First-principles data

BeCaO2 (No. 122); the learned potential PET-MAD, at its own relaxed structure and not DFT's; volume V after geometry optimisation with a machine-learned force field 10.11 Å^3/atom; E_f (MLIP energies, MLIP-relaxed geometries) -2.920 eV/atom; MLIP energy above competing phases (MLIP-relaxed structures) 180 meV/atom
Al2Cr3Si4 (No. 5); r2SCAN; formation energy -0.2 eV/atom
As2ScY (No. 123); r2SCAN; V/N 23 Å^3/atom
Rb3PSe4 (R3c), temperature: 300; Boltzmann equation in PET-MAD, on a structure that the potential relaxed and DFT didn't; Tr(κ_L)/3 at 300 K (BTE, ML interatomic potential) 0.27 W/mK; MLIP-BTE lattice thermal conductivity κ_L in the best-conducting direction at 300 K 0.29 W/mK; Boltzmann-transport lattice thermal conductivity κ_l along the poorest-conducting direction at 300 K from a machine-learned force field 0.23 W/mK; lattice thermal conductivity anisotropy ratio κ_max/κ_min at 300 K (BTE, machine-learned potential) 1.28; mean lattice contribution to the thermal conductivity at 300 K with all elements monoisotopic (Boltzmann equation, machine-learnt potential) 0.27 W/mK; mean ratio of phonon linewidth to phonon frequency at 300 K from the Boltzmann equation with MLIP force constants 7.8 %